First-principles data

La7Cu6RhO21 in R-3 / r²SCAN / net moment 0.0 μB/atom
AgV2O6 in P-1 / r2SCAN+U / energy of formation -1.9 eV/atom
Ru₅Ta₄ in I4/mmm / r²SCAN / density 14.46 g/cm³ / energy above competing phases 88 meV/atom / cohesive energy 7.36 eV/atom / states at Fermi level 0.74 per eV per atom
Sn₆Mg₂Na₄B₉N₉Se₁₆ in P3m1 / r2SCAN+rVV10 / density 4.56 g/cm³ / energy above competing phases 35 meV/atom / cohesive energy 4.75 eV/atom